Calculated properties

1. LaPdAu in P6̄2m: DFT-r2SCAN bulk modulus B0 92 GPa
2. PTeCl₉ in Ima2: r²SCAN+rVV10 formation enthalpy -0.85 eV/atom
3. Mg4Ni2GaAl in P-6m2: DFT-r2SCAN ε″ (interband, 0.5 eV) 28, ε″ (interband, 0.75 eV) 29, ε″ (interband, 1 eV) 15, ε″ (interband, 1.25 eV) 13, ε″ (interband, 1.5 eV) 25, ε″ (interband, 2 eV) 20
4. ZnGa5 in P4/mmm: DFT-r2SCAN volume-normalized absorption cross section of a small nanosphere in water (400–700 nm) 1.8 μm²/μm³, volume-normalized absorption cross section of a small nanosphere in water (700–1350 nm) 0.61 μm²/μm³
5. Ga₂Te₅ (digallium pentatelluride) in Cmc2₁: r²SCAN+rVV10 hole density-of-states effective mass 3.0 m_e, VB effective density of states at 300 K 1.3e+20 per cm³, splitting of the top two valence bands 0.00 eV
6. ScMnCoP₂ in I4̄m2: DFT-r2SCAN formation enthalpy -0.90 eV/atom
7. Fr₅OsO₆ in C2/m: DFT-r2SCAN shortest Os–O bond length 1.89 angstrom, shortest Fr–O bond length 2.89 angstrom
8. Ti₉C₂N₄ in P3̄c1: DFT-r2SCAN number of electrons in occupied 3d states per Ti atom 2.7, normalized first moment of the occupied Ti 3d projected density of states about EF -2.32 eV, number of electrons in occupied 2p states per C atom 3.4, normalized first moment of the occupied C 2p projected density of states about EF -3.46 eV, number of electrons in occupied 2p states per N atom 4.2, normalized first moment of the occupied N 2p projected density of states about EF -5.01 eV
9. Ra3Tc2O8 in R-3m: DFT-r2SCAN cell volume per atom 17.9 Å³ per atom
10. Rb₂SnCl₄F₂ in C2/m: r²SCAN+rVV10 splitting of the top two valence bands 0.04 eV
11. SrMg2Pd in Cmcm: DFT-r2SCAN reflectivity (450 nm) 49 %, reflectivity (550 nm) 66 %, reflectivity (633 nm) 73 %, reflectivity (650 nm) 74 %
12. Sc₆AgIn₅ in Cmmm: DFT-r2SCAN magnetization M 0.00 μB/atom